CdSr2O2ClBr (space group I4mm, No. 107) (using the Sr2ZnO2ClBr cell parameters) was studied in DD-PBE0, where its calculated smallest direct gap equals 4.022 eV.

Within r²SCAN0, B1 PbS (+2% (111) biaxial strain, out-of-plane dimension fixed) is found to have a calculated smallest direct gap of 1.779 eV, an energy relative to the unstrained cell of 7.814 meV/atom and a mean in-plane stress, positive in tension of 2.518 GPa. Measurements on unstrained PbS (rocksalt, Fm-3m) find a smallest direct gap of 0.41 eV (300 K, direct).